| Formula | Case | Method | Remark | Result |
|---|---|---|---|---|
| oxygen vacancy with an added hydrogen atom near the interface of orthorhombic Hf₀.₅Zr₀.₅O₂(100) deposited on amorphous SiO₂ | a-SiO₂ side of interface 1, d = 5.7 Å | HSE06 | one site in one model; includes a wider rearrangement of the stack; not checked against measurements | binding energy (positive if bound) relative to a free H atom (charge +1 before and after) 3.02 eV; binding energy (positive if bound) relative to a free H atom (Fermi level at mid-gap of orthorhombic Hf0.5Zr0.5O2) 2.42 eV |
| N on Si's site with added H near the interface of pseudomorphic Si0.75Ge0.25 on Si(001) | within Si₀.₇₅Ge₀.₂₅, 3.1 Å from interface no. 1 | HSE06 | one site in one model; not checked against measurements | binding energy (positive if bound) relative to a free H atom (charge 0 before and after) 2.96 eV; binding energy (positive if bound) relative to a free H atom (Fermi level at the VBM of Si0.75Ge0.25) 2.86 eV; binding energy (positive if bound) relative to a free H atom (Fermi level at mid-gap of Si0.75Ge0.25) 2.96 eV; binding energy (positive if bound) relative to a free H atom (Fermi level at the CBM of Si0.75Ge0.25) 2.64 eV |
| Si vacancy with added H near the interface of nitrided SiO2 on 4H-SiC(11-20) | 2.2 Å into the 4H-SiC from interface 1 | HISS | one site in one model; not checked against measurements | binding energy (positive if bound) relative to a free H atom (charge -2 before and after) 4.53 eV |
| V_Si–H complex near the interface of HfO₂ on Si(001) | depth 3.1 Å in the Si, upper (001) face against HfO₂, interface 1 | r²SCAN | one site in one model; includes a wider rearrangement of the stack; its rebonding leaves an atom further out short of a bond; the passivant doesn't stay bonded at the defect; the defect moves or rebonds away from this site; its depth differs with its charge; not checked against measurements | binding energy (positive if bound) relative to a free H atom (charge +2 before and after) 2.75 eV; binding energy (positive if bound) relative to a free H atom (Fermi level at mid-gap of Si) 2.75 eV |
| near-interface C_O plus H in an a-SiO₂/a-InGaZnO₄ stack | a-SiO₂ side of interface 1, d = 1.2 Å | r²SCAN | one site in one model; includes a wider rearrangement of the stack; an unsure charge correction; the passivant doesn't stay bonded at the defect; not checked against measurements | binding energy (positive if bound) relative to a free H atom (Fermi level at mid-gap of amorphous InGaZnO4) 3.26 eV |
| near-interface Fe_In plus H in an a-HfO₂/a-In₂O₃ stack | a-In₂O₃ side of interface 1, d = 3.0 Å | HISS | one site in one model; not checked against measurements | binding energy (positive if bound) relative to a free H atom (charge +1 before and after) 5.34 eV; binding energy (positive if bound) relative to a free H atom (Fermi level at the CBM of amorphous In2O3) 3.77 eV |
| near-interface N_O plus H in an a-Al₂O₃/a-InGaZnO₄ stack | a-InGaZnO₄ side of interface 1, d = 6.5 Å | HISS | one site in one model; includes a wider rearrangement of the stack; the passivant doesn't stay bonded at the defect; an unsure charge correction; not checked against measurements | binding energy (positive if bound) relative to a free H atom (charge +4 before and after) 4.26 eV |
| H-decorated V_O near the interface between SiO₂ and the polar GaN surfaces | 5.8 Å from the Ga-face GaN (0001) interface (interface 1) into the amorphous SiO₂ | r²SCAN | one site in one model; the passivant doesn't stay bonded at the defect; the defect moves or rebonds away from this site; not checked against measurements | binding energy (positive if bound) relative to a free H atom (Fermi level at the VBM of GaN) 4.38 eV; binding energy (positive if bound) relative to a free H atom (Fermi level at mid-gap of GaN) 3.20 eV |
| O dangling bond (backed by one Al and one H) with added H near the interface of amorphous Al2O3 on monolayer WSe2 | a-Al₂O₃ side of interface 2, d = 1.9 Å | r²SCAN+rVV10 | one site in one model; includes a wider rearrangement of the stack; a lower structure may be missing; not checked against measurements | binding energy (positive if bound) relative to a free H atom (Fermi level at the VBM of monolayer WSe2) 3.59 eV; binding energy (positive if bound) relative to a free H atom (Fermi level at mid-gap of monolayer WSe2) 2.88 eV; binding energy (positive if bound) relative to a free H atom (Fermi level at the CBM of monolayer WSe2) 2.18 eV |
| ordinary Ge–Ge bond carrying an added H atom near the GeO₂/Ge(001) interface, with the GeO₂ nitrided | at a depth of 1.1 Å in the Ge from interface 2 | r²SCAN | one site in one model; the passivant doesn't stay bonded at the defect; the defect moves or rebonds away from this site; its depth differs with its charge; not checked against measurements | binding energy (positive if bound) relative to a free H atom (Fermi level at the CBM of Ge) 2.12 eV |
| near-interface V_O–H complex for HfO₂/SiO₂ on Si(001) in model 2 | 1.0 Å deep in a-SiO₂ from interface 1 (top (001) surface of Si) | HSE06 | one site in one model; not checked against measurements | binding energy (positive if bound) relative to a free H atom (charge +1 before and after) 4.45 eV; binding energy (positive if bound) relative to a free H atom (charge 0 before and after) 2.15 eV; binding energy (positive if bound) relative to a free H atom (Fermi level at the VBM of Si) 2.59 eV; binding energy (positive if bound) relative to a free H atom (Fermi level at mid-gap of Si) 2.15 eV; binding energy (positive if bound) relative to a free H atom (Fermi level at the CBM of Si) 2.15 eV |
| V_Si–H complex near the interface of Si₄O₅N₂ on Si(001) | at a depth of 1.0 Å in the Si from interface 1 | r²SCAN | one site in one model; the passivant doesn't stay bonded at the defect; the defect moves or rebonds away from this site; not checked against measurements | binding energy (positive if bound) relative to a free H atom (charge +1 before and after) 3.51 eV; binding energy (positive if bound) relative to a free H atom (Fermi level at the VBM of Si) 3.51 eV; binding energy (positive if bound) relative to a free H atom (Fermi level at mid-gap of Si) 3.30 eV |
| O on N's site with added H near the interface of Si3N4 on the polar faces of GaN | 1.4 Å into the GaN from interface 1, the Ga face, (0001), of GaN against Si3N4 | r²SCAN | one site in one model; not checked against measurements | binding energy (positive if bound) relative to a free H atom (Fermi level at the CBM of GaN) 2.12 eV |
| P at the Si site with added H near the SiO₂/Si(001) interface, interface structure 3 | at a depth of 3.4 Å in the Si from interface 1 | HISS | one site in one model; not checked against measurements | binding energy (positive if bound) relative to a free H atom (charge +1 before and after) 1.07 eV; binding energy (positive if bound) relative to a free H atom (charge 0 before and after) 2.33 eV; binding energy (positive if bound) relative to a free H atom (Fermi level at the VBM of Si) 1.85 eV; binding energy (positive if bound) relative to a free H atom (Fermi level at mid-gap of Si) 1.66 eV; binding energy (positive if bound) relative to a free H atom (Fermi level at the CBM of Si) 2.33 eV |
| C on N's site with added H near the interface of pseudomorphic Al0.25Ga0.75N on GaN(0001) | 4.2 Å deep in GaN, interface 1, Ga-face (0001) GaN/Al₀.₂₅Ga₀.₇₅N | HISS | one site in one model; the passivant doesn't stay bonded at the defect; not checked against measurements | binding energy (positive if bound) relative to a free H atom (charge +1 before and after) 2.99 eV |
| C on O's site with added H near the interface of amorphous Al2O3 on β-Ga2O3(-201) | 0.8 Å inside β-phase Ga₂O₃ from interface #1 | HISS | one site in one model; the passivant doesn't stay bonded at the defect; not checked against measurements | binding energy (positive if bound) relative to a free H atom (charge +1 before and after) 3.88 eV |
| Au on Si's site with added H near the interface of SiO2 on Si0.75Ge0.25(001) strained to Si | within Si₀.₇₅Ge₀.₂₅, 3.6 Å from interface no. 1 | HSE06 | one site in one model; not checked against measurements | binding energy (positive if bound) relative to a free H atom (charge +1 before and after) 1.96 eV; binding energy (positive if bound) relative to a free H atom (charge 0 before and after) 1.98 eV; binding energy (positive if bound) relative to a free H atom (charge -1 before and after) 1.86 eV; binding energy (positive if bound) relative to a free H atom (charge -2 before and after) 2.26 eV; binding energy (positive if bound) relative to a free H atom (Fermi level at the VBM of Si0.75Ge0.25) 1.98 eV; binding energy (positive if bound) relative to a free H atom (Fermi level at mid-gap of Si0.75Ge0.25) 1.86 eV |
| O dangling bond (back-bonded to two Hf atoms) with added H near the amorphous HfO₂/monolayer MoS₂ interface | a-HfO₂ side of interface 2, d = 1.5 Å | r²SCAN+rVV10 | one site in one model; a lower structure may be missing; not checked against measurements | binding energy (positive if bound) relative to a free H atom (charge 0 before and after) 4.94 eV; binding energy (positive if bound) relative to a free H atom (Fermi level at the VBM of monolayer MoS2) 4.94 eV; binding energy (positive if bound) relative to a free H atom (Fermi level at mid-gap of monolayer MoS2) 4.29 eV; binding energy (positive if bound) relative to a free H atom (Fermi level at the CBM of monolayer MoS2) 3.43 eV |
| an O vacancy with added H near the interface of Al2O3 on Ge(001) | 0.4 Å into the amorphous Al2O3 from interface 1, the upper (001) face of Ge against Al2O3 | HSE06 | one site in one model; includes a wider rearrangement of the stack; its rebonding leaves an atom further out short of a bond; not checked against measurements | binding energy (positive if bound) relative to a free H atom (charge 0 before and after) 2.33 eV; binding energy (positive if bound) relative to a free H atom (Fermi level at the CBM of Ge) 2.91 eV |
| •N≡Si2Ga dangling bond with an added H, near the interface of Si₃N₄ on polar-face Al₀.₂₅Ga₀.₇₅N | 1.3 Å into amorphous Si₃N₄ from interface 1 (metal-polar Al₀.₂₅Ga₀.₇₅N(0001)/Si₃N₄) | HSE06 | one site in one model; the carrier is trapped on other atoms nearby; a lower structure may be missing; a form with H as a separate proton is probably lower; not checked against measurements | binding energy (positive if bound) relative to a free H atom (charge 0 before and after) 4.47 eV |
| Ga vacancy decorated with H near the interface of an Al₂SiO₅ overlayer on GaN(0001) | 3.5 Å deep in GaN, interface 1, Ga-face (0001) GaN/Al₂SiO₅ | HSE06 | one site in one model; not checked against measurements | binding energy (positive if bound) relative to a free H atom (charge 0 before and after) 4.86 eV; binding energy (positive if bound) relative to a free H atom (charge -1 before and after) 5.06 eV; binding energy (positive if bound) relative to a free H atom (charge -2 before and after) 5.07 eV; binding energy (positive if bound) relative to a free H atom (Fermi level at the CBM of GaN) 4.26 eV |
| N on O's site with added H near the interface of amorphous Al2O3 on amorphous InGa3Zn2O8 | 0.2 Å into the amorphous InGa3Zn2O8 from interface 1 | HISS | one site in one model; a nearby site is lower; a lower state of another sort isn't counted; includes a wider rearrangement of the stack; an unsure charge correction; the passivant doesn't stay bonded at the defect; not checked against measurements | binding energy (positive if bound) relative to a free H atom (charge +5 before and after) 4.41 eV |
| S on N's site with added H near the interface of Al2O3 on GaN(0001) | 4.1 Å into the GaN from interface 1, the Ga face, (0001), of GaN against Al2O3 | HSE06 | one site in one model; not checked against measurements | binding energy (positive if bound) relative to a free H atom (charge +1 before and after) -0.48 eV; binding energy (positive if bound) relative to a free H atom (Fermi level at the CBM of GaN) 1.15 eV |
| near-interface V_O–H defect in the a-SiO₂/β-Ga₂O₃(2̄01) stack | 1.0 Å inside β-phase Ga₂O₃ from interface #1 | HSE06 | one site in one model; a nearby site is lower; a lower state of another sort isn't counted; the passivant doesn't stay bonded at the defect; the defect moves or rebonds away from this site; not checked against measurements | binding energy (positive if bound) relative to a free H atom (charge +2 before and after) 3.84 eV |
| V_O with added H near the a-HfO₂/a-InGaZnO₄ interface | a-HfO₂ side of interface 1, d = 1.1 Å | HSE06 | one site in one model; the defect moves or rebonds away from this site; a lower state of another sort isn't counted; a lower structure may be missing; the passivant doesn't stay bonded at the defect; includes a wider rearrangement of the stack; not checked against measurements | binding energy (positive if bound) relative to a free H atom (Fermi level at the VBM of amorphous InGaZnO4) 5.77 eV; binding energy (positive if bound) relative to a free H atom (Fermi level at mid-gap of amorphous InGaZnO4) 4.46 eV; binding energy (positive if bound) relative to a free H atom (Fermi level at the CBM of amorphous InGaZnO4) 3.15 eV |
| V_O with added H near the a-La₂O₃/a-SiO₂ interface | a-La₂O₃ side of interface 1, d = 0.5 Å | HISS | one site in one model; the defect moves or rebonds away from this site; a lower state of another sort isn't counted; a lower structure may be missing; the passivant doesn't stay bonded at the defect; includes a wider rearrangement of the stack; an unsure charge correction; not checked against measurements | binding energy (positive if bound) relative to a free H atom (charge +2 before and after) 4.07 eV |
| V_O with added H near the a-HfO₂/a-Al₂O₃ interface | a-HfO₂ side of interface 1, d = 1.9 Å | HISS | one site in one model; not checked against measurements | binding energy (positive if bound) relative to a free H atom (charge +1 before and after) 3.84 eV; binding energy (positive if bound) relative to a free H atom (charge 0 before and after) 3.31 eV; binding energy (positive if bound) relative to a free H atom (charge -1 before and after) 3.65 eV; binding energy (positive if bound) relative to a free H atom (Fermi level at the CBM of amorphous HfO2) 2.36 eV |
| V_S–H pair near the amorphous Al₂O₃/1L MoS₂ heterointerface | z = 1.5 Å into the MoS₂ monolayer, with z = 0 at interface 1 | r²SCAN+rVV10 | one site in one model; the passivant doesn't stay bonded at the defect; its depth differs with its charge; not checked against measurements | binding energy (positive if bound) relative to a free H atom (Fermi level at the VBM of monolayer MoS2) 3.34 eV |